compound & case & theory & remark & E$_{B}$(Hf 4f7/2) (adsorbate-free surface E$_{vac}$ = 0, calibrated to one experimental line) [eV] \\
\hline
clean monoclinic HfO$_{2}$(001) slab & surface Hf atom (bonded to 5 O, and to Cl of the adsorbate; 0.8 Å below the adsorbate-free surface's top heavy atom; Hf-O 1.93 to 2.33 Å, Hf-adsorbate Cl 2.77 Å; one of 2 alike) beside reacted BCl3 (split into BCl2 (on Hf and O) and Cl (on Hf)), θ = 0.95 nm⁻² & HSE06 ΔSCF on r2SCAN+rVV10 geometries & its lab check passed, but had no case like this; the surface is metastable, as it has a lower form; its calibration, in a metal, may not carry over; other products may be lower; less sure for a transition metal in a compound & 22.41 \\